Calculations on B on Si's site next to interstitial Cr in diamond cubic Si [Fd-3m] (charge +1, spin 2, about Cs symmetry, nucleus: Si with 4 Si at 2.36 to 2.42 Å and 1 Cr at 2.82 Å, 2.82 Å from the atom with the most spin, mean of 2 alike) with HSE06 (remark: the isotropic part lacks core polarization) yield a ²⁹Si principal hyperfine coupling constant (smallest in magnitude) of -1.29 MHz, a ²⁹Si principal hyperfine coupling constant (intermediate in magnitude) of -2.06 MHz and a largest-magnitude principal component of A(²⁹Si) of -6.40 MHz.